Computed values

a mean-field microkinetic model on rev-vdW-DF2 (worse than guessing on published processes) run on thermal-mode ALD Ir on Ir(111) (precursor: IrH(PF3)4, co-reactant: CH3CH(CH3)OH), doses: 10 Pa for 2 s then 100 Pa for 10 s, with 5 s purges (remark: this model missed its lab check; no growth of Ir, with solid C favoured; that may be false, as this functional puts deposition too far uphill) finished: net Ir gain per ALD cycle at a substrate temperature of 400 °C = 0.013 atoms/nm²